First-principles data

compound & system & theory & remark & core-level Ru 3d5/2 binding energy (from the Fermi level, calibrated to one measured line) [eV] & core-level Ru 3d5/2 binding-energy shift (relative to the substrate's own line) [eV] \\
\hline
Ru(0001)-(2×2) with 0.25 ML of O in hcp sites & surface Ru atom (bonded to 9 Ru, and to Cl of the adsorbate; 1.2 Å below the adsorbate-free surface's top heavy atom; one of 2 alike) beside intact adsorbed TaCl5, adsorbate coverage of 0.99 per nm² & RPBE ΔSCF on r2SCAN+rVV10 geometries & its lab check passed, but had no case like this & 279.67 & -0.33 \\